Simulation summary

We ran PBEsol ΔSCF on r²SCAN+rVV10 geometries on a C atom (bonded to 2 H and 2 C) of intact adsorbed EtCOOH on clean C54-TiSi₂(001) slab (surface coverage 0.64 nm⁻²) (remark: its lab check passed, but had no case like this; the thin slab distorts; the surface is metastable, as it has a lower form; a bond of the surface opens) and found that its core-level C 1s binding energy (from the Fermi level, calibrated to one measured line) is 285.69 eV.
We ran PBEsol ΔSCF on r²SCAN+rVV10 geometries on a C atom (bonded to 3 H and C; one of 4 alike) of intact adsorbed SiH3(NiPr2) on dried amorphous SiO₂ surface with strained, exposed Si and a free OH density of 1.4 nm⁻² (surface coverage 0.69 nm⁻²) (remark: its lab check passed, but had no case like this; one small patch, and a learned potential made the glass; the surface is metastable, as it has a lower form; at best metastable, as a reacted form is lower) and found that its core-level C 1s binding energy (from the vacuum level of the adsorbate-free surface, calibrated to one measured line) is 290.48 eV.
When a C atom (bonded to 3 H and N; one of 8 alike) of intact adsorbed Hf(NMe2)4 on bare a-InGaZnO₄ (surface coverage 0.86 nm⁻²) is calculated with r²SCAN ΔSCF on r²SCAN+rVV10 geometries (remark: its lab check passed, but had no case like this; one small patch, and a learned potential made the glass; partly dissociated, with a bond stretched by over 18%), the core-level C 1s binding energy (from the vacuum level of the adsorbate-free surface, calibrated to one measured line) is 291.50 eV.
When a C atom (in C4F5; bonded to 2 F and C, and to O of the surface) of reacted hexafluorobutadiene (split into C4F5 (on Hf and O) and F (on Hf)) on clean m-HfO₂(-111) (surface coverage 0.76 nm⁻²) is calculated with PBEsol ΔSCF on r²SCAN+rVV10 geometries (remark: its lab check passed, but had no case like this; other products may be lower), the core-level C 1s binding energy (from the vacuum level of the adsorbate-free surface, calibrated to one measured line) is 296.35 eV.
We ran r²SCAN ΔSCF on r²SCAN+rVV10 geometries on a C atom (in C4H10Ga; bonded to 3 H and C; one of 2 alike) of reacted GaEt3 (split into C4H10Ga (on Si) and C2H5 (on Si)) on adsorbate-free Si(100) with buckled Si-Si dimers in a p(2×2) arrangement (surface coverage 0.85 nm⁻²) (remark: its lab check passed, but had no case like this; other products may be lower) and found that its core-level C 1s binding energy (from the vacuum level of the adsorbate-free surface, calibrated to one measured line) is 289.49 eV.
We ran PBEsol ΔSCF on r²SCAN+rVV10 geometries on a C atom (in C9H9O3Ru; bonded to 3 C and Ru, and to Ru of the surface) of the adsorbed product of the step Ru(dmbd)(CO)3 → C9H9O3Ru* + H* (Ru(dmbd)(CO)3 dissociates at a C-H bond of one of the diene's methyls; dmbd = 2,3-dimethylbutadiene) on bare Ru(0001) (coverage 0.99 per nm²) (remark: its lab check passed, but had no case like this; the product may have lower forms) and found that its core-level C 1s binding energy (from the Fermi level, calibrated to one measured line) is 285.13 eV.
When a C atom (bonded to 6 Ti at 2.02 to 2.16 Å; 4.0 Å from the defect's centre; 2.0 Å into the electrode from the electrode's outer plane) at O on C's site (2.1 Å into the electrode from the electrode's outer plane) in a stack of monoclinic HfO2(001) between Ti3AlC(001) electrodes is calculated with r²SCAN ΔSCF (remark: atoms' shifts narrowly missed their lab check; one small model of the interface; the stack's own moments are left out), the core-level C 1s binding energy (from the Fermi level, calibrated to one measured line) is 282.05 eV and the core-level C 1s binding-energy shift (relative to the mean line inside the electrode without the defect) is 0.06 eV.
We ran HSE06 ΔSCF on r²SCAN+rVV10 geometries on a C atom (in C2H3O2; bonded to 3 H and C) of reacted acetic acid (split into C2H3O2 (on La) and H (on O)) on clean h-La₂O₃(0001) surface (surface coverage 0.83 nm⁻²) (remark: its lab check passed, but had no case like this; other products may be lower; a little less sure, as it converged slowly) and found that its core-level C 1s binding energy (from the vacuum level of the adsorbate-free surface, calibrated to one measured line) is 290.24 eV.
When a C atom (in C3H9Si; bonded to 3 H and Si; one of 3 alike) of reacted SiMe3Cl (split into C3H9Si (on Ge) and Cl (on Si)) on clean, dimerized Si₀.₅Ge₀.₅(100) with p(2x2) dimer buckling (surface coverage 0.82 nm⁻²) is calculated with PBEsol ΔSCF on r²SCAN+rVV10 geometries (remark: its lab check passed, but had no case like this; one random arrangement of the alloy; other products may be lower), the core-level C 1s binding energy (from the vacuum level of the adsorbate-free surface, calibrated to one measured line) is 288.94 eV.
We ran HSE06 ΔSCF on r²SCAN+rVV10 geometries on a C atom (bonded to 2 H, C and S) of intact adsorbed EtSH on Al₂O₃(0001) (α phase, clean surface) (surface coverage 0.73 nm⁻²) (remark: its lab check passed, but had no case like this) and found that its core-level C 1s binding energy (from the vacuum level of the adsorbate-free surface, calibrated to one measured line) is 291.34 eV.
When a C atom (in C8H10O2Ru; bonded to 3 H and C; one of 2 alike) of the adsorbed product of the step Ru(dmbd)(CO)3 → Ru(dmbd)(CO)2* + CO* (dmbd = 2,3-dimethylbutadiene) on bare Rh(111) (coverage 1.01 per nm²) is calculated with r²SCAN ΔSCF on r²SCAN+rVV10 geometries (remark: its lab check passed, but had no case like this; the product may have lower forms; a charge-transfer final state, so the main line may lie higher), the core-level C 1s binding energy (from the Fermi level, calibrated to one measured line) is 284.31 eV.
When a C atom (bonded to H and 2 C; one of 2 alike) of intact adsorbed NiCp2 on clean (110) surface of RuAl (surface coverage 1.00 nm⁻²) is calculated with PBEsol ΔSCF on r²SCAN+rVV10 geometries (remark: its lab check passed, but had no case like this; partly dissociated, with a bond stretched by over 18%), the core-level C 1s binding energy (from the Fermi level, calibrated to one measured line) is 283.86 eV.